First-principles data

Crystal  System  Method  Remark  Result
C dangling bond (backed by three Si, a C adatom over a second-layer C) with added Cl near the interface of SiO2 on the polar faces of 4H-SiC  0.4 Å into the a-SiO2 from interface 1, (0001) Si face of 4H-SiC in contact with SiO2  HISS  one site in one model; the site was built around H, so may be tight; a lower structure may be missing; a nearby site is lower; a lower state of another sort isn't counted; not checked against measurements  Cl binding energy at fixed charge state q = +1 (free-atom reference, positive = bound) 0.35 eV
V_O–Cl complex near the a-Al2O3/a-SiO2 interface  z = 1.2 Å into amorphous Al2O3, with z = 0 at interface 1  HSE06  one site in one model; a nearby site is lower; a lower state of another sort isn't counted; includes a wider rearrangement of the stack; a lower structure may be missing; not checked against measurements  binding energy with respect to atomic Cl (positive = exothermic binding) at E_F = E_V of amorphous Al2O3 0.30 eV; chlorine binding energy (positive when bound, relative to the free atom) for a midgap Fermi level in amorphous Al2O3 3.02 eV
an O vacancy with added Cl near the interface of Al2O3 on Si(001)  0.2 Å into the amorphous Al2O3 from interface 1, the upper (001) face of Si against Al2O3  HISS  one site in one model; not checked against measurements  Cl binding energy at fixed charge state q = 0 (free-atom reference, positive = bound) 0.72 eV; E_b vs. free Cl atom (E_F = E_V of Si, positive if bound) 2.37 eV; E_bind (isolated Cl atom reference, E_F = E_V + E_g/2 of Si, > 0 if bound) 1.67 eV; energy required to remove Cl as a free atom with E_F at the bottom of the Si conduction band 0.97 eV
V_O–Cl complex near the a-SiO2/a-InGaZnO4 interface  z = 5.6 Å into amorphous SiO2, with z = 0 at interface 1  HSE06  one site in one model; a lower state of another sort isn't counted; not checked against measurements  binding energy with respect to atomic Cl (positive = exothermic binding) at E_F = E_V of amorphous InGaZnO4 1.25 eV; chlorine binding energy (positive when bound, relative to the free atom) for a midgap Fermi level in amorphous InGaZnO4 2.56 eV; E_b(Cl) at E_F = E_C of a-InGaZnO4 (vs. free Cl atom, E_b > 0 means bound) 3.87 eV